Relaxed structures from a DFT study of one impact of a neutral 25 eV Cl atom on a rearranged form of amorphous Si3N4 with F and NH; incident along the normal, on a line that passes 1.77 Å from H 0.7 Å above the top and 1.30 Å from N at the top

They can include metastable forms, forms that only their symmetry keeps from distorting, and reference structures, such as a clean host or a free molecule. Many lattices were held, and may come from another functional. Learned potentials proposed many of the starting structures, and made any amorphous part.

A slab after an impact (1 Cl, 10 F, 36 H, 82 N and 62 Si atoms, net moment 1 μB), relaxed in r2SCAN with the first 54 atoms held:
191
Lattice="-10.1355 10.8538 0 -11.3213 -10.8538 0 0 0 22.8" pbc="T T F"
H -9.133 -6.306 2
H -8.54 4.547 2
H -11.556 -6.593 2.169
H -15.703 2.331 2.18
H -4.975 2.331 2.18
H -10.963 4.261 2.169
H -18.052 -3.519 2.398
H -7.324 -3.519 2.398
H -15.069 -2.802 2.417
H -4.34 -2.802 2.417
H -17.973 2.948 2.589
H -7.245 2.948 2.589
H -15.792 -0.397 2.727
H -5.063 -0.397 2.727
H -16.229 4.859 2.786
H -5.5 4.859 2.786
Si -10.314 -6.276 2.898
Si -9.721 4.578 2.898
H -9.366 -2.286 3.009
H -8.773 8.568 3.009
H -11.715 -9.051 3.179
H -11.122 1.802 3.179
N -7.587 -3.935 3.282
N -6.995 6.919 3.282
N -13.239 -4.598 3.483
H -19.083 -0.472 3.474
H -8.355 -0.472 3.474
Si -16.265 1.868 3.478
Si -5.536 1.868 3.478
N -17.746 2.662 3.536
N -7.018 2.662 3.536
N -12.646 6.255 3.483
H -10.863 -1.938 3.608
N -15.983 0.144 3.553
N -5.254 0.144 3.553
H -12.725 0.884 3.606
H -1.996 0.884 3.606
H -10.27 8.916 3.608
N -10.362 -4.662 3.706
Si -14.621 -3.364 3.714
Si -3.893 -3.364 3.714
N -9.769 6.191 3.706
N -13.318 0.096 3.828
N -2.59 0.096 3.828
Si -6.53 -5.104 3.882
Si -9.091 -3.468 3.867
Si -5.938 5.75 3.882
Si -8.498 7.385 3.867
N -11.715 -2.3 4.019
N -11.122 8.554 4.019
N -10.128 -7.307 4.276
N -9.535 3.546 4.276
N -18.792 -0.411 4.433
N -8.064 -0.411 4.433
Si -11.818 -3.997 4.266
Si -11.226 6.856 4.263
Si -11.458 -8.437 4.523
N -15.898 -4.22 4.545
N -5.167 -4.221 4.543
Si -10.863 2.411 4.524
Si -14.772 0.468 4.646
Si -4.044 0.469 4.648
N -12.944 -7.499 4.741
N -12.351 3.347 4.742
Si -8.425 -7.433 4.803
Si -13.333 -5.802 4.815
N -14.243 -2.117 4.797
N -3.513 -2.115 4.794
Si -12.764 -1.194 4.81
Si -2.036 -1.193 4.81
N -15.078 2.165 4.778
N -4.349 2.168 4.778
Si -7.833 3.416 4.803
Si -12.738 5.045 4.807
N -7.436 -6 5.112
N -6.85 4.853 5.113
N -10.873 -9.756 5.605
N -8.937 -3.025 5.574
Si -18.581 -1.606 5.639
Si -7.845 -1.61 5.639
Si -19.29 0.795 5.599
Si -8.56 0.789 5.604
N -10.28 1.092 5.607
Si -13.869 3.037 5.634
Si -3.136 3.033 5.639
N -8.347 7.829 5.577
N -12.238 -4.849 5.726
N -11.637 5.991 5.722
N -14.134 4.743 5.839
N -14.728 -6.113 5.851
N -18.391 2.218 6.023
N -7.674 2.223 6.035
N -17.042 -2.123 6.098
N -6.302 -2.128 6.099
Si -15.357 -1.832 6.084
Si -4.618 -1.831 6.092
Si -15.577 -4.627 6.225
Si -4.834 -4.62 6.222
N -15.033 -0.137 6.261
N -4.295 -0.135 6.26
N -12.443 -0.489 6.412
N -1.705 -0.493 6.413
Si -7.318 -5.775 6.84
N -18.932 -0.355 6.819
N -8.191 -0.358 6.816
Si -6.736 5.069 6.84
Si -10.926 0.068 7.005
Si -0.199 0.09 7.006
N -13.257 2.131 6.997
N -2.516 2.13 6.997
N -14.906 -3.193 7.101
N -4.126 -3.198 7.089
Si -9.335 -3.802 7.159
Si -13.704 0.434 7.169
Si -2.97 0.427 7.185
Si -8.743 7.047 7.152
N -8.931 -5.522 7.346
N -16.984 -4.547 7.259
N -6.236 -4.542 7.262
N -8.352 5.328 7.347
Si -12.019 -5.181 7.371
Si -11.44 5.66 7.366
N -16.764 3.709 7.582
N -6.056 3.707 7.599
N -11.46 -6.81 7.693
Si -17.279 -2.852 7.712
Si -6.566 -2.85 7.714
Si -17.78 2.38 7.672
Si -7.054 2.364 7.685
N -10.877 4.037 7.715
N -10.941 -3.927 7.81
N -10.362 6.936 7.797
N -10.521 -1.33 7.919
N -9.939 9.534 7.933
Si -12.504 -8.179 8.033
Si -11.919 2.663 8.031
N -8.251 -2.839 8.197
N -7.664 8.017 8.204
N -11.533 -9.577 8.309
Si -9.845 -6.642 8.338
Si -7.321 -0.259 8.272
Si -18.054 -0.242 8.269
N -10.954 1.264 8.307
Si -9.256 4.199 8.346
N -12.86 5.751 8.336
N -13.426 -5.07 8.358
N -16.985 1.069 8.39
N -6.252 1.056 8.395
H -16.201 3.924 8.401
H -5.481 3.921 8.41
N -9.108 -8.194 8.59
Si -14.187 -3.584 8.609
N -8.527 2.647 8.611
Si -13.603 7.249 8.61
Si -11.414 -2.562 8.75
N -16.814 -1.423 8.679
N -6.082 -1.436 8.68
Si -10.851 8.299 8.708
N -3.476 0.143 8.788
N -14.202 0.16 8.798
Si -8.665 9.236 9.047
H -13.457 -5.75 9.116
N -13.048 -2.463 9.133
Si -9.27 -1.642 9.074
Si -15.867 -0.021 9.148
H -12.84 5.11 9.128
Si -5.121 -0.034 9.153
N -12.452 8.34 9.183
Si -10.086 -9.457 9.309
Si -9.499 1.365 9.3
F -13.241 -7.798 9.405
H -13.377 -1.522 9.362
N -8.578 -0.112 9.442
F -12.686 3.002 9.406
N -19.308 -0.099 9.452
H -13.691 0.634 9.545
H -2.853 0.303 9.581
F -15.301 -3.743 9.748
F -9.981 -5.975 9.787
F -4.57 -3.762 9.758
F -9.386 4.881 9.791
H -2.484 -1.894 9.975
N -10.355 -2.402 10.122
N -9.749 8.404 10.098
F -10.498 -8.923 10.74
F -15.923 0.138 10.731
F -5.187 0.108 10.737
H -10.158 -3.143 10.785
F -9.978 1.791 10.751
H -9.602 7.726 10.839
Cl -0.862 -0.744 11.404
